Calculated properties

Crystal & Space group & System & Method & Remark & Electron affinity (EA) [eV] \\
\hline
In4Se3S & - & Ga substituting for In (site 1 of 4) in a sheet, 6.25% Ga & PBEsol+D3(BJ) & - & 4.53 \\
As2Se3 & - & S incorporated on the Se sublattice (S_Se) (3-fold site) in a sheet, on 1 of 27 sublattice sites & DFT-PBEsol & - & 4.61 \\
(100)-oriented HgK2SeTe surface & P2_1/m & 15.9 Å thick film & DFT-PBEsol & - & 2.91 \\
Ga6SbAs5 & P31m & (10-10) surface, 18.2 Å film & DFT-PBEsol & - & 4.08 \\
(010)-oriented GaAgSTe surface & Cc & 8.4 Å thick film & mBEEF & - & 4.04 \\
potassium sodium mercury arsenide K2Na2HgAs2 & R-3m & (11-20) slab, 10.6 Å thick film & DFT-PBEsol & - & 2.59 \\
Sr2BiI & - & (11-20) film, about 10 Å thick (on the ordered crystal's own axes), with As for the outermost Bi & DFT (r2SCAN) & - & 2.07 \\
barium oxide Ba5O4 & I4/m & (101) slab, 9.3 Å thick film & HLE17 & - & 2.38 \\
KCd2F5 & Immm & (100) surface, 5.2 Å film & DFT (r2SCAN) & - & 3.53 \\
ordered WS1.5Te0.5 & - & two-dimensional crystal & DFT (r2SCAN) & doubtful & 4.36 \\
In2Ga2S3Se & Cm & sheet, 1 layer & SCAN & doubtful & 4.20 \\
(11-20)-oriented ordered Rb0.5K2.5As surface & P3m1 & 11.5 Å thick film & DFT-PBEsol & - & 2.30 \\